Simulation summary

Q: What does r2SCAN give for a C$_{N}$ center in cubic boron nitride (charge state -1)?
A: The d(C–B) for the 4 closest B atoms is 1.55 Å and the spring constant along the C–B axis for each of the 4 nearest B atoms is 16.7 eV/Å².

Q: What does harmonic transition-state theory on r2SCAN+rVV10//rev-vdW-DF2 give for Si$_3$H$_8$* → SiH$_3$SiH$_2$* + SiH$_3$* on the Si-terminated C49-TiSi$_2$(021) surface (a < c < b) (remark: the same calculation in rev-vdW-DF2 missed its lab check on barriers; further bonds break past the saddle)?
A: The log10 k$_b$ (s⁻¹ per site, unit coverages) at 300 °C is 1.9 and the log10 of the reactive sticking coefficient at 300 °C is 0.0.